DFT results

Within Boltzmann equation in r2SCAN, chalcopyrite CdSiAs2 is found to have a proportion of κL due to wave-like phonon tunnelling at room temperature (Boltzmann equation, r2SCAN) of 1.52 %, a r2SCAN anisotropy ratio (max/min) of the lattice thermal conductivity κL at room temperature of 1.11, a lattice thermal conductivity along the least conductive direction at room temperature (r2SCAN) of 7.14 W/m·K, a mean phonon Γ/ω (r2SCAN, 300 K) of 1.0 % and a directionally averaged lattice thermal conductivity κL at room temperature from the r2SCAN phonon BTE of 7.66 W/m·K.
cubic Ca5Ir6O18 (310) (#204) was studied in r²SCAN, where its surface energy per unit area equals 0.6 J/m².
trigonal CdAs2O6 (#162) was studied in a model fitted to full electron-phonon transport (PBEsol, on bands fitted to HSE06's), where its maximum n-type power factor (direction-averaged, from a model fitted to full matrix elements) equals 3.1 μW/(cm K²).
Within r²SCAN, monoclinic Mg2Ge2SbP3 (#5) is found to have a r2SCAN-BTE κl ∥ a at room temperature of 11.66 W/m·K, a κL along b at room temperature (r2SCAN, phonon BTE) of 10.55 W/m·K, a c-axis lattice thermal conductivity at room temperature from the Boltzmann transport equation with r2SCAN of 12.53 W/m·K, a thermal-conductivity-weighted median phonon mean free path at room temperature from r2SCAN BTE calculations of 186.5 nm, a Tr(κL)/3 of the isotopically pure material at room temperature (BTE, r2SCAN functional) of 11.90 W/m·K and a 4-phonon to total scattering rate ratio for heat-carrying modes (phonon BTE, r2SCAN, 300 K) of 6.6 %.
orthorhombic BaCuVO3(PO4) (#62) was studied in r2SCAN+U, where its magnetic moment equals 0.0 Bohr magnetons per atom.
Within r2SCAN+rVV10, orthorhombic CaPtIn2 (130) (#63) is found to have an electron work function of 3.8 eV.
Ba3SeO6 (R-3) (gap: HSE06, wavelength: 198, thickness: 500) was studied in r2SCAN with independent particles and HSE06's gap, where its polarization-dependent absorption edge shift equals 0.02 eV, its α(198 nm) equals 25.93 per μm, its theoretical maximum solar cell efficiency for a film 500 nm thick equals 0.0 %, its ε∞ (IPA) equals 3.72 and its Vd equals 43.2.
tetragonal Ga2PbTe (#122) was studied in Boltzmann equation in r2SCAN+rVV10, where its proportion of κL due to wave-like phonon tunnelling at room temperature (Boltzmann equation, r2SCAN) equals 1.77 % and its average phonon broadening relative to mode frequency at room temperature from the BTE with the r2SCAN functional equals 1.23 %.
Within r²SCAN, NaSrLaF6 (P3) is found to have a mass density of 4.75 g/cm^3, a formation energy with respect to competing phases of -14 meV per atom and a cohesion energy of 5.43 eV per atom.
orthorhombic MnCoP (210) (#62) was studied in r²SCAN, where its surface energy per unit area equals 1.6 J/m².
Within r²SCAN, tetragonal Li4Zn3In (#115) is found to have a shear elastic modulus of 32 GPa and a modulus of elasticity of 77 GPa.
monoclinic HfO2 (gap: G0W0) was studied in r2SCAN+U with the gap of G₀W₀@r2SCAN, with independent particles, where its largest principal refractive index in the long-wavelength limit equals 2.06 and its E0 (Wemple-DiDomenico model) equals 11.3 eV.
Within PBEsol, with HSE06's band energies, rhombohedral CaGeF6 (#148) is found to have a μ(m*_DOS/m0)^(3/2) for holes of 7 cm²/(V s) and an in-plane hole mobility (ab plane of a tetragonal, trigonal or hexagonal crystal) of 0.0 cm²/(V s).
Within HSE06 with spin-orbit coupling where it matters, over all directions, monoclinic AgCd2GaTe4 (#8) is found to have an electron effective mass m* of 0.11 m₀.
Within r2SCAN+rVV10, AgZnGaTe3 (C2221) is found to have a magnetic moment of 0.0 Bohr magnetons per atom.
ZrGe2 (Cmcm) was studied in phonons alone in r2SCAN, at 300 K, where its r2SCAN electron mean free path at room temperature, including any spin-orbit correction equals 10.4 nm and its intrinsic (phonon-limited) resistivity ρ at room temperature equals 26.77 μΩ cm. Experiment gives ZrGe2 (Cmcm) a resistivity of 126 μΩ cm (orthorhombic).
Within r²SCAN, tetragonal Pd5Ag4 (#139) is found to have a bulk modulus B of 144 GPa.
tetragonal Nb2NiSi2 (201) (#127) (without spin polarization) was studied in r²SCAN, where its surface energy per unit area equals 2.0 J/m².
triclinic Cu2ZnSiSe2S2 (100) (#1) was studied in r²SCAN, where its surface energy per unit area equals 0.5 J/m².
Within GGA-PBEsol, orthorhombic Nb4Cr2Si5 (#72) is found to have a heat of formation of -0.6 eV per atom.
Within r2SCAN+rVV10, monoclinic Na2MgSnS4 (#10) is found to have a static relative permittivity of 12.
Within r2SCAN+rVV10, Na5AsS4Br2 (Amm2) is found to have a calculated E_gap of 2.4 eV.
hexagonal ScIrGe (10-11) (#189) was studied in r²SCAN, where its surface energy per unit area equals 1.9 J/m².
tetragonal In2AlP3 (#119) was studied in HSE, where its magnetic moment equals 0.0 Bohr magnetons per atom.
Within r2SCAN+rVV10, chalcopyrite BeSiAs2 is found to have a magnetic moment of 0.0 Bohr magnetons per atom.
rhombohedral Sc5Zr3N8 (#166) was studied in r²SCAN, where its r2SCAN electron-phonon resistivity at room temperature in the lowest-resistivity direction, including any SOC correction equals 11.73 μΩ cm and its phonon-limited mass resistivity at room temperature equals 64.3 μΩ cm g/cm³.
Within r2SCAN+rVV10, orthorhombic CaNi4O6 (#63) is found to have a width of the spectral range with hyperbolic behavior of 0.00 eV, a C*ab of 6, a L* colour parameter of 60, an a* of -1, a b* of -6 and a fraction of incident solar radiation absorbed by a flat surface of 70 %.
hexagonal Hf5CuPb3 (#193) was studied in r²SCAN, where its mass density equals 13.77 g/cm^3, its formation energy with respect to competing phases equals -13 meV per atom, its cohesion energy equals 5.08 eV per atom and its D(EF) equals 0.68 per eV per atom.
hexagonal ScRuP (#189) was studied in r²SCAN, where its average volume per atom equals 15 Å³/atom.
Within DD-RSH-CAM with spin-orbit coupling, monoclinic YZrF7 (#4) is found to have a calculated excess of the smallest direct bandgap over the fundamental bandgap at the DD-RSH-CAM level of 0.02 eV.
Ag2CO3 (P21/m) was studied in PBEsol, with HSE06's band energies (remark: not converged), where its hole momentum relaxation time equals 5 fs and its density-of-states-mass-weighted hole mobility equals 29 cm²/(V s).
SrSiO3 (R-3m) (temperature: 300) was studied in Boltzmann equation in PET-MAD, on a structure that the potential relaxed and DFT didn't, where its MLIP-BTE fraction of phonon thermal conductivity arising from intermode tunneling at room temperature equals 8.25 %, its four-phonon scattering rate normalized to the total rate for heat-carrying phonons at room temperature (BTE with MLP force constants) equals 7.2 %, its MFP below which phonons contribute 50% of κ_lat at room temperature (ML potential, BTE) equals 11.3 nm, its lattice thermal conductivity along the a axis at room temperature from the Boltzmann transport equation with a machine learning interatomic potential equals 5.93 W/m·K, its κL along b at room temperature (BTE, MLIP) equals 5.93 W/m·K and its κL,c(300 K) from MLIP + phonon BTE equals 6.99 W/m·K.